Simulation summary

We ran PBEsol on VNbO<sub>4</sub> (Cmmm) and found that its longest distance from V to its first shell of neighbours is 1.975 Å.
When TiV<sub>2</sub>NbO<sub>8</sub> (Pmmm) is calculated with PBEsol, the longest distance from V to its first shell of neighbours is 1.982 Å.